DFT results

Q: What does r2SCAN give for an In atom (neighbours O at 2.13, 2.14, 2.17 and 2.33 Å; H at 1.74 Å; nearest metal Zn at 2.87 Å; 1.74 Å from the defect) at interstitial H (charge -1; as H on metal; nearest metals In at 1.7 Å, In at 3.0 Å, Ga at 3.2 Å, In at 3.3 Å and Zn at 3.6 Å) in amorphous InGaZnO4 of low density (4.75 g/cm³) (remark: not checked against measurements; a learned potential made the glass; usually not the lowest form at this charge; without the cell's charged background, about 0.2 eV higher per unit of positive charge; with the core hole its sign may differ)?
A: The initial-state contribution to the In 1s binding energy shift from the average over In atoms in the defect-free film is -0.26 eV and the initial-state ΔBE(In 1s) vs. the same atom without the defect is -0.58 eV.

Q: What does RPBE//r2SCAN+rVV10 give for the reaction Me* + H* → CH4 (ligand's removal by adsorbed hydrogen; following CH4 → Me* + H*) on unpassivated Rh(111) surface (0.99 nm² supercell) (remark: not checked against measurements; its electronic state is in doubt; r2SCAN+rVV10's magnetism here may be an artefact; the reference surface isn't in its lowest form)?
A: The activation energy E_a is 0.38 eV and the E_a,rev (from adsorbed products) is 0.86 eV.

Q: What does r2SCAN give for F-decorated O vacancy near the interface of amorphous HfO2 on amorphous In2O3 (at a depth of 0.0 Å in amorphous HfO2 from interface 1) (remark: one site in one model; shallow levels aren't counted)?
A: The only stable charge state within the gap of amorphous In2O3 is 1 e.

Task: estimate the TASK on r2SCAN+rVV10 geometries result for a shorted capacitor of wurtzite Al0.67Sc0.33N (0001) on Pt(111) and under Ti-ended TiN(111) (8 cation planes thick, ordered alloy with zigzag chains of the rarer cation, fcc Pt and rock-salt TiN strained to fit the film, abrupt single-domain model) (remark: not checked against measurements; the top electrode is strained by up to 5.6%).
Answer: Φ_Bn(P↑) − Φ_Bn(P↓), averaged over both interfaces 0.40 eV

Task: estimate the RPBE//r2SCAN+rVV10 result for the reaction O(surface) + 2 HBr(g) → 2 Br(surface) + H2O(g) on initially bare wurtzite ZnO(10-10), after replacing 4.5 O per nm² by 2 Br each (1.34 nm² cell) (remark: not checked against measurements; a rebuilt layer, which a real surface needn't reach).
Answer: avg. reaction energy, zero to current coverage -1.79 eV and mean ΔE_rxn from 3.0 nm⁻² up to this coverage -1.37 eV

Task: estimate the r2SCAN-D4//PBE0-D3(BJ) result for the gas-phase reaction Ru(CH2CHCH2)2(cod) → Ru(cyclo[CH2CH2CHCHCH2CHCHCH])(CH2CHCH2) + CH3CHCH2 (cod: 1,5-cyclooctadiene) (remark: not checked against measurements).
Answer: molar reaction enthalpy at 298 K 127.4 kJ/mol

Q: What does r2SCAN give for interstitial molecular O2 in amorphous In-Ga-Zn-O with In:Ga:Zn of 5:1:3 (at a site beside a void where it rests at charge 0 as a triplet O2 molecule, with O bonded to Zn at 2.47 Å, In at 2.64 Å, and O bonded to Zn at 2.40 Å, Fermi level at the conduction band minimum, against O2 gas) (remark: a learned potential made the glass; not checked against measurements, and a related check on crystals missed; without dispersion; one site in one model; includes a lasting rearrangement of the glass)?
A: The defect formation energy, q = -1 is 0.48 eV.

Q: What does rev-vdW-DF2 give for PtSi(111) surface in No. 62 (outer planes as cut: Pt/Si/Pt/Si2 at depths of 0.0/0.8/1.1/1.2 Å, axes: 5.7 × 3.6 × 6.0 Å) (remark: not checked against measurements)?
A: The E_vac − E_F is 5.2 eV.
Experiment gives PtSi (Pnma) a work function of 4.97 eV.

Task: estimate the HSE06 ΔSCF result for a Si atom (bonded to 3 O at 1.60 to 1.64 Å and 1 Si at 2.38 Å; 1.3 Å from the defect's centre; 2.2 Å into the amorphous SiO2 from the interface) at an O vacancy (charge 0; 2.2 Å into the amorphous SiO2 from the interface) in a stack of (111)Si/SiO2 structure (remark: atoms' shifts narrowly missed their lab check; one small model of the interface; the frozen core made Si's shifts 12% too large in test molecules; includes this model's interface dipole).
Answer: silicon 2p core-electron binding energy relative to its average inside the Si with the defect absent 2.67 eV

Q: What does DD-r2SCAN give for interstitial Ca (Ca_i) in c-Si (total magnetization (μB): 1 for q = +1, 2 for q = 0) (remark: the spin is unsure; depends on the cell's size; such values missed their lab check)?
A: The E_em^vert (e⁻ capture, initial q = +1) is 0.07 eV, the vertical photoionization energy for electron emission from charge state 0 is 0.11 eV, the vertical emission energy for recombination of a valence band hole with the defect in charge state 0 is 1.04 eV and the vertical excitation energy from the VBM to the defect level, initial charge state +1 is 1.08 eV.

Q: What does LAK + Landauer transport give for Cl-decorated asymmetric Σ75 (3 -4 0)/(2 -11 10) GB (52.2°) in fcc Cu (putative ground state, 4.17 solutes/nm²) (remark: the same calculation in r2SCAN missed its lab check on pure metals' clean boundaries; the solute changed the boundary's structure)?
A: The additional specific resistance due to the solute is 0.63 fΩ m², the resistance–area product (RA) is 0.832 fΩ m², the 1 − T̄ (T̄ = mean electron transmission probability) is 49.2 % and the Landauer conductance divided by cross-sectional area is 0.5921 ×10¹⁵ S/m².

Q: What does transition-state theory on optB88-vdW//r2SCAN+rVV10 give for the reaction Mo(cht)(CO)3 → Mo(cht)(CO)2* + CO* (Mo(cht)(CO)3 = tricarbonyl(cycloheptatriene)molybdenum) on bare TiN(100) (1.16 nm² cell, gas at 10 Pa) (remark: r2SCAN+rVV10 missed its lab check on sticking probabilities; the adsorbed molecule has a nearly broken bond)?
A: The activation energy for reaction out of the adsorbed state from the Arrhenius equation at 250 °C is 1.23 eV, the log10 of the forward rate constant from the adsorbed state (s⁻¹) at 250 °C is 0.4 and the log10 of the site-normalized forward reaction rate in s⁻¹ at 250 °C, treating the reaction as irreversible is 0.4.

Task: estimate the ωB97M-V//ωB97X-D3(BJ) result for the gas-phase dissociation InMe(NHMe)⁺ → InMe⁺ + NHMe (remark: not checked against measurements).
Answer: dissociation energy at 0 K 2.57 eV

Task: estimate the transition-state theory on ωB97M-V//r2SCAN+rVV10 result for H2 adsorbed on amorphous Si3N4 with 4.3 NH2 and 4.3 NH per nm², carrying the product of Ru(tmm)(CO)3 → Ru(tmm)(CO)2* + CO (surface cell area 1.16 nm²) (remark: not checked against measurements; one patch of a glass that a learned potential made; the slab has a lower form).
Answer: log10 of the rate coefficient for molecular desorption in s⁻¹ at 150 °C 12.8, log10 of the rate coefficient for molecular desorption in s⁻¹ at 250 °C 12.9, log10 of the rate coefficient for molecular desorption in s⁻¹ at 350 °C 12.9 and log10 of the rate coefficient for molecular desorption in s⁻¹ at 450 °C 12.9

Q: What does binary-encounter-Bethe (BEB) theory on Hartree-Fock orbitals with an ωB97M-V threshold give for gaseous BMe2(OCH2CF3) (name: dimethyl(2,2,2-trifluoroethoxy)borane) (remark: not checked against measurements)?
A: The electron-impact TICS at 100 eV is 14.6 Å², the electron-impact TICS at 200 eV is 12.6 Å², the electron-impact TICS at 500 eV is 7.86 Å² and the electron-impact TICS at 1000 eV is 4.90 Å².

Task: estimate the r2SCAN on HSE06 geometries result for a C dopant on an O site (C_O) in polar orthorhombic HfO2 in No. 29 (charge -1, spin 1/2, on the O site with 4 Hf at a mean 2.18 Å, about C1 symmetry, nucleus: Hf with 6 O at 2.09 to 2.31 Å and 1 C at 2.21 Å, 2.21 Å from the atom with the most spin) (remark: the electron may be partly the host's own; the isotropic part lacks core polarization).
Answer: A_iso(¹⁷⁷Hf) 79.1 MHz and ¹⁷⁷Hf anisotropic hyperfine parameter b (A∥ = a + 2b) 11.5 MHz